Compound  Symmetry  Case  Functional  Remark  Result
BaCaNi4Ge2  P-6m2  (11-20) surface, 10.2 Å film  BLYP  doubtful  near-Fermi-level density of states (DOS, window half-width ≈ 0.2 eV) 0.670 states/eV per atom
tetragonal Nb<sub>5</sub>S<sub>4</sub>  I4/m  tellurium on the sulfur site (Te<sub>S</sub>), 1/12 substitution  r2SCAN+SOC  doubtful: it includes the strain energy of another functional's geometry  ΔE<sub>sub</sub> 1.7 eV
triclinic ordered P<sub>2</sub>Se<sub>2.75</sub>S<sub>0.25</sub>  P1  -  rev-vdW-DF2  doubtful: it relaxed to a cell whose proportions differ from the given one's by over 8%  average electron effective mass 0.71 m0
monoclinic MgAg<sub>5</sub>Ga<sub>6</sub>  C2/m  neutral magnesium antisite on the silver site (Mg<sub>Ag</sub>) (next to 6 Ag and 6 Ga), 36-atom supercell, referenced to the pure elements  DFT-PBEsol  -  formation energy -0.3 eV